DFT (PBEsol) run on CoPt5 (P-62m), (10-10) face, t_film = 12.3 Å finished: net magnetic moment = 0.63 μB per atom
DFT (PBEsol) run on L12 TmAl3, (111) face, t_film = 7.2 Å finished: net magnetic moment = 0.35 μB per atom
HSE06 hybrid DFT run on UFe2CSi (Cmcm) finished: net magnetic moment = 0.39 μB per atom
HSE06 hybrid DFT run on Rb2MnHgCl6 (Fm-3m) (remark: not the ground state) finished: net magnetic moment = 0.50 μB per atom